First-principles data

SCAN run on Cd2SnSSe2 [P3m1], Ga substituting for Cd (next to 6 Se), 25% Ga finished: density of states within about 0.4 eV of the Fermi level = 0.189 states/eV per atom